{"formula": "FeRhPtAl", "sg": "Pmmm", "xc": "PET-OMat-S (machine-learned potential)", "remark": "without LO-TO splitting", "highest zone-center phonon frequency [cm-1]": 276}
{"formula": "ordered Sn0.5Ge0.25Si0.25", "sg": "Pmm2", "case": "-1% biaxial strain in the (001) plane", "xc": "GGA-PBE", "remark": "without LO-TO splitting", "highest zone-center phonon frequency [cm-1]": 334}
{"formula": "ordered Ge2.5Si0.5N4", "sg": "R-3m", "xc": "MACE-MPA-0+D3(BJ) (machine-learned potential)", "remark": "without LO-TO splitting", "highest zone-center phonon frequency [cm-1]": 836}
{"formula": "AsIn3P2", "sg": "I-4m2", "xc": "MACE-MPA-0+D3(BJ) (machine-learned potential)", "remark": "without LO-TO splitting", "highest zone-center phonon frequency [cm-1]": 323}
{"formula": "titanium tungsten palladium silicide Ti2WPdSi4", "sg": "Pm", "xc": "MACE-MPA-0 (machine-learned potential)", "remark": "doubtful: it relaxed to a cell whose proportions differ from the given one's by over 8%; without LO-TO splitting", "highest zone-center phonon frequency [cm-1]": 401}
{"formula": "potassium tantalum vanadium oxide K2TaVO6", "sg": "Fm-3m", "xc": "MACE-MPA-0 (machine-learned potential)", "remark": "without LO-TO splitting", "highest zone-center phonon frequency [cm-1]": 825}
{"formula": "H4MgO4Zn", "sg": "C2/m", "case": "+0.75% uniaxial strain along [010]", "xc": "PET-OMat-S+D3(BJ) (machine-learned potential)", "remark": "without LO-TO splitting", "highest zone-center phonon frequency [cm-1]": 3743}
{"formula": "intermetallic ScY6Li", "sg": "P-6m2", "xc": "PET-MAD-S 1.6 (machine-learned potential)", "remark": "without LO-TO splitting", "highest zone-center phonon frequency [cm-1]": 255}
{"formula": "B4InP5", "sg": "Cm", "xc": "PET-OMAD-S (machine-learned potential)", "remark": "without LO-TO splitting", "highest zone-center phonon frequency [cm-1]": 749}
{"formula": "silver zirconium sulfide AgZrS2", "sg": "R3m", "case": "on the lattice of LiZrS2", "xc": "PET-OMat-S (machine-learned potential)", "remark": "without LO-TO splitting", "highest zone-center phonon frequency [cm-1]": 338}
{"formula": "Si2N2O", "sg": "Cmc21", "case": "+2% biaxial strain in the (001) plane", "xc": "DFT-LDA", "remark": "without LO-TO splitting", "highest zone-center phonon frequency [cm-1]": 1037}
{"formula": "zirconium titanium molybdenum nitride ZrTi2Mo2N5", "sg": "C2/m", "xc": "PET-OMat-S (machine-learned potential)", "remark": "without LO-TO splitting", "highest zone-center phonon frequency [cm-1]": 670}
{"formula": "ordered Ta0.8Nb0.2C", "sg": "R-3m", "xc": "SevenNet-0 (machine-learned potential)", "remark": "without LO-TO splitting", "highest zone-center phonon frequency [cm-1]": 611}
{"formula": "intermetallic RuCoAl2", "sg": "P4/mmm", "xc": "DFT-LDA", "remark": "without LO-TO splitting", "highest zone-center phonon frequency [cm-1]": 398}
{"formula": "hafnium niobium carbide HfNbC2", "sg": "P4/mmm", "xc": "vdW-DF", "remark": "without LO-TO splitting", "highest zone-center phonon frequency [cm-1]": 602}
{"formula": "AlSe (aluminium monoselenide)", "sg": "C2/m", "xc": "DFT-LDA", "remark": "without LO-TO splitting", "highest zone-center phonon frequency [cm-1]": 456}
{"formula": "scandium lutetium oxide ScLuO3", "sg": "P3m1", "xc": "GGA-PBE", "remark": "doubtful; without LO-TO splitting", "highest zone-center phonon frequency [cm-1]": 536}
{"formula": "δ′-niobium(III) nitride", "case": "+0.8% uniaxial strain along [0001]", "xc": "GGA-PBEsol", "remark": "without LO-TO splitting", "highest zone-center phonon frequency [cm-1]": 653}
{"formula": "Cs2PdF6", "sg": "Fm-3m", "xc": "r²SCAN", "remark": "without LO-TO splitting", "highest zone-center phonon frequency [cm-1]": 588}
{"formula": "CsCl-type ruthenium monosilicide", "xc": "r²SCAN", "remark": "without LO-TO splitting", "highest zone-center phonon frequency [cm-1]": 232}
{"formula": "ordered Ge0.625Si0.375", "sg": "P3m1", "case": "+3.6% uniaxial strain along [1-100]", "xc": "PET-MAD-S 1.6 (machine-learned potential)", "remark": "without LO-TO splitting", "highest zone-center phonon frequency [cm-1]": 472}
{"formula": "NaCl-type yttrium monoarsenide", "case": "on the lattice of YP", "xc": "GGA-PBEsol", "remark": "without LO-TO splitting", "highest zone-center phonon frequency [cm-1]": 220}
{"formula": "barium ruthenium tantalum oxide Ba2RuTaO6", "sg": "Fm-3m", "xc": "SevenNet-l3i5 (machine-learned potential)", "remark": "without LO-TO splitting", "highest zone-center phonon frequency [cm-1]": 772}
{"formula": "bismuth indium nitride BiInN2", "sg": "P4/mmm", "xc": "GGA-PBEsol", "remark": "without LO-TO splitting", "highest zone-center phonon frequency [cm-1]": 275}